Crystal	Space group	experimental value	Functional	Electronic contribution to the dielectric constant from r2SCAN
strontium copper scandium telluride SrCuScTe3	Cmcm	-	r2SCAN meta-GGA	9.70
ordered Ga0.875Al0.125P	F-43m	-	r2SCAN meta-GGA	9.10
wurtzite ZnTe	P63mc	ZnTe (cubic, F-43m): electronic permittivity = 7.3 (300 K)	r2SCAN meta-GGA	7.64
Ba(SCN)Cl	P21/m	-	r2SCAN meta-GGA	3.22
strontium tin oxide SrSnO2	P21/m	-	r2SCAN meta-GGA	4.79
strontium gallium oxide Sr3Ga2O6	I4/mmm	-	r2SCAN meta-GGA	3.79
CaAlO(BO3)	Ccc2	-	r2SCAN meta-GGA	2.55
silver gallium sulfide AgGa5S8	F-43m	-	r2SCAN meta-GGA	7.98
LiSb3O4I2	Amm2	-	r2SCAN meta-GGA	6.91
K2W2O7 (potassium ditungstate)	P21/c	-	r2SCAN meta-GGA	3.80
Te3SeO8	P-1	-	r2SCAN meta-GGA	4.73
ZnGeTeO6	P42nm	-	r2SCAN meta-GGA	4.31
luzonite Ga3AlAs4	P-43m	-	r2SCAN meta-GGA	10.59
CaCN2 (calcium cyanamide)	R-3m	-	r2SCAN meta-GGA	3.20
anhydrite (calcium sulphate)	-	electronic permittivity = 2.5 (anhydrite, polycrystal, at optical frequencies)	r2SCAN meta-GGA	2.59
Sn2P2S6	R-3	-	r2SCAN meta-GGA	7.78
cesium hafnium oxide Cs2HfO3	Cmcm	-	r2SCAN meta-GGA	3.28
normal spinel magnesium indium sulfide	-	-	r2SCAN meta-GGA	5.60
Mg3ZnO4	Pm-3m	-	r2SCAN meta-GGA	3.43
yttrium silver telluride YAgTe2	P-421m	-	r2SCAN meta-GGA	9.56
copper magnesium tin telluride Cu2MgSnTe4	I-42m	-	r2SCAN meta-GGA	11.78
Al32Sb16P15N	I-4	-	r2SCAN meta-GGA	9.19
BaHfSi3O9	P-6c2	-	r2SCAN meta-GGA	2.82
thallium neodymium telluride TlNdTe2	R-3m	-	r2SCAN meta-GGA	9.11